First-principles data

Formula	Symmetry	Functional	Remark	Highest optical phonon frequency at Γ [cm^-1]
LiLa2NbO6 (lithium lanthanum niobium oxide)	R3, rhombohedral	PBEsol	without LO-TO splitting	729
V4Re3	I4/mmm	PET-OMAD-S (machine-learned potential)	without LO-TO splitting	329
Ga4NbO8 (gallium niobium oxide)	C2/m, monoclinic	SevenNet-0 (machine-learned potential)	without LO-TO splitting	684
Pb3MgO (lead magnesium oxide)	Pm-3m, cubic	MACE-MPA-0 (machine-learned potential)	without LO-TO splitting	71